With vdW-DF2, we obtain for a neutral Se vacancy (VSe) in S1 Se2 Sn2 Te1 (#12) (24-atom supercell, referenced to the pure elements) a formation energy of 0.31 eV.
With DFT (PBEsol), we obtain for a film with its surfaces parallel to the (111) planes of Au1 Ga2 (t ≈ 10 Å, outermost Ga atoms replaced with Zn) a mean nearest-neighbor separation of 2.575 Å, a thickness d from the bottommost to the topmost atom of 7.831 Å and a distance from a substituted site to the nearest host atom in the film of 2.541 Å.
With r2SCAN meta-GGA, we obtain for a (11-20) film of Mg2InN (about 8 Å thick (on the ordered crystal's own axes), with Sc for the outermost In) a calculated bandgap energy of 0.00 eV.
Calculations on a neutral B vacancy (VB) (site 1 of 2) in B4 In1 Sb5 (#8) (30-atom supercell, referenced to the pure elements) with HSE06 hybrid DFT (remark: doubtful: it includes the strain energy of another functional's geometry) yield a formation energy of -0.07 eV.
With HSE06 hybrid DFT, we obtain for Ru2Rh2NiAl5 (P4mm) a calculated bandgap energy of 0.00 eV.
Calculations on Si substituting for In in Ba2Zn4InGe3 (P-4m2) (1 in 4) with DFT (PBEsol) yield a ΔE_sub of 0.12 eV.
Calculations on Cr1 Pt4 V3 (#139) with PET-OMat-S (machine-learned potential) yield a speed of sound (shear waves, polycrystal) of 2.950 km/s and a Debye temperature ΘD from the average sound velocity of 402.6 K.
Calculations on a (110)-oriented surface of Bi1 Mn1 O4 (#141) (5.1 Å thick film) with PBEsol+DMFT yield a calculated bandgap energy of 0.53 eV.